Simulation summary

We ran SevenNet-0 (machine-learned potential) on Mg2CoSn [P63/mmc] and found that its min. optical phonon freq. at Γ (imag. as negative) is 78.06 1/cm.

When CdHg2S3 [Imm2] is calculated with r²SCAN, the computed band gap is 0.34 eV.

When NaIF2 [P63/mmc] is calculated with vdW-DF3-opt1 (remark: doubtful: the gap is so narrow that the bands may be inverted), the mh* (harmonic average over directions) is 0.751 m_0.

When Mo2Al3 [C2/m] is calculated with MS-PBEl, the electronic DOS in a window of about ±0.2 eV centered on the Fermi energy is 0.638 states/eV per atom.

When ZrPtSSe3 [P3m1] (+2.25% biaxial strain in the (0001) plane) is calculated with HISS+SOC, the computed band gap is 0.77 eV.

We ran r²SCAN on Mg3BeSTe3 [R3m] and found that its average volume per atom is 27.8 A^3/atom.

When HgZn4Se4Te [Imm2] is calculated with PBEsol, the bulk modulus K is 59 GPa.

When Na2AgSn [F-43m] is calculated with LDA, the min. optical phonon freq. at Γ (imag. as negative) is 87.21 1/cm.

We ran HSE06 on SrHfCoAs2 [I-4m2] and found that its average volume per atom is 22.0 A^3/atom.

When BaSiN2 [I-42d] (under biaxial strain of +0.8% in the (110) plane) is calculated with HSE06, the min. optical phonon freq. at Γ (imag. as negative) is 76.64 1/cm.

We ran r2SCAN+rVV10+SOC on CaPbS2 [R-3m] and found that its computed band gap is 1.65 eV.

We ran PET-OMat-S+D3(BJ) (machine-learned potential) on Ba3HfZrTiO9 [P3m1] (under biaxial strain of -1% in the (0001) plane) and found that its min. optical phonon freq. at Γ (imag. as negative) is 90.96 1/cm.

When Ag2Al3 [I4/mmm] is calculated with PBEsol, the ρλ along the c-axis is 30.30 10⁻¹⁶ Ω m².

When Al2B4N3P3 [C222] is calculated with r²SCAN (remark: without LO-TO splitting), the top zone-centre optical mode is 899 1/cm.

We ran HISS on TaW4Mo [P-3m1] and found that its computed band gap is 0.00 eV.

When RbReCl6 [R-3] is calculated with SevenNet-0 (machine-learned potential), the min. optical phonon freq. at Γ (imag. as negative) is 25.68 1/cm.

When CsCl-type cobalt aluminide (under +3% shear between [001] and [110]) is calculated with PET-OMat-S (machine-learned potential) (remark: without LO-TO splitting), the top zone-centre optical mode is 348 1/cm.

We ran rev-vdW-DF2 on YGa4N5 [I4/m] (remark: doubtful: it includes the strain energy of another functional's geometry) and found that its ΔHf is -0.47 eV/atom.

We ran PET-OMAD-S (machine-learned potential) on ordered MgSe0.6Te0.4 [Imm2] (remark: without LO-TO splitting) and found that its top zone-centre optical mode is 291 1/cm.

When Sn2MnTe4 [C2/m] is calculated with PBEsol, the bulk modulus K is 37 GPa.

We ran r2SCAN-L on AlB [R-3m] and found that its average volume per atom is 10.5 A^3/atom.

We ran rev-vdW-DF2 on HfZrN [Pmn21] and found that its computed band gap is 0.00 eV.

When F [C2/m] is calculated with r2SCAN+D3(BJ), the min. optical phonon freq. at Γ (imag. as negative) is 86.62 1/cm.

When LaAgAlSi2 [I4mm] is calculated with PET-OMat-S (machine-learned potential), the c44 is 38.12 GPa, the Poisson's ratio from the Hill-averaged bulk and shear moduli is 0.353, the polycrystalline longitudinal sound velocity is 4.638 km s⁻¹, the polycrystalline shear wave velocity is 2.210 km s⁻¹ and the θD^el is 271.3 K.

We ran PBEsol on Ca3AlGa2Si2TaO14 [C2] and found that its ⟨ε∞⟩ is 3.477 and its orientationally averaged refractive index in the long-wavelength limit is 1.865.

We ran PBEsol+D3 on CaMgGe [F-43m] and found that its electron band mass is 0.32 m_0.

When germanium selenide (GeSe) [Cmcm] is calculated with mBEEF, the electronic DOS in a window of about ±0.2 eV centered on the Fermi energy is 0.052 states/eV per atom.

We ran PET-OMat-S (machine-learned potential) on Y2CuAg [Amm2] and found that its isotropic shear modulus μ (Hill approximation) is 12.64 GPa, its E_Hill is 35.54 GPa, its Poisson's ratio from the Hill-averaged bulk and shear moduli is 0.406, its polycrystalline longitudinal sound velocity is 3.582 km s⁻¹, its polycrystalline shear wave velocity is 1.425 km s⁻¹ and its θD^el is 168.3 K.

When CsBaAs [P4/nmm] is calculated with HSE06, the computed band gap is 1.34 eV.

We ran r2SCAN+SOC on Pd9AlIn2 [Immm] ((001) biaxial strain, ε∥ = +2.4%, ε⊥ = 0) and found that its computed band gap is 0.00 eV.

When SrGa2S2Se2 [Cccm] is calculated with r²SCAN, the min. optical phonon freq. at Γ (imag. as negative) is 52.85 1/cm, the Tr(κL)/3 at room temperature is 2.660 W/m·K and the κl,avg (300 K, no isotope scattering) is 2.698 W/m·K.

When rhodium (Rh) [P63/mmc] (under biaxial strain of -1% in the (0001) plane) is calculated with PBEsol, the in-plane ρλ product is 4.222 10⁻¹⁶ Ω m², the ρλ along the c-axis is 3.356 10⁻¹⁶ Ω m², the E_strain is 4.993 meV per atom and the mean in-plane stress (negative in compression) is -6.429 GPa.